Calculated properties

Formula  Space group  Functional  Remark  Result
BiCu(PO4)2  #11  r2SCAN  -  formation energy relative to the convex hull 109 meV atom⁻¹; E_coh per atom 4.74 eV atom⁻¹; density 4.96 g/cm³; formation energy per atom including spin-orbit coupling -1.722 eV atom⁻¹
HgCdS2  #33  r2SCAN+rVV10  -  formation energy relative to the convex hull 25 meV atom⁻¹; E_coh per atom 2.54 eV atom⁻¹; density 6.18 g/cm³; formation energy per atom including spin-orbit coupling -0.493 eV atom⁻¹
BaPr2ZnO5  #140  r2SCAN  4f levels left out  formation energy relative to the convex hull 0.0 meV atom⁻¹; density 6.93 g/cm³
Rb2NaHoF6  #87  r2SCAN  4f levels left out  formation energy relative to the convex hull 0.0 meV atom⁻¹; density 4.61 g/cm³